Calculated properties

DD-PBE0 on HSE06 geometries run on diamond cubic silicon [Fd3̄m], platinum on a lattice site neighboring sodium in an interstitial position, charge 0, spin 1/2, about C1 symmetry, nucleus: Si with 4 Si at 2.35 to 2.36 Å, 5.93 Å from the atom with the most spin (remark: the ground state is unsure) finished: Voronoi atomic spin population ρ = 0.028 electrons
PBEsol run on Fe diffusion along the Σ7 (321)[-111] symmetric tilt grain boundary in fcc Al (remark: the same calculation in r2SCAN missed its lab check; metastable, as the host can rebuild around the defect) finished: activation energy for migration of the Fe–vacancy pair on Al sites along [1̄11] = 1.30 eV, activation energy for migration of the Fe–vacancy pair on Al sites along [14̄5] = 1.30 eV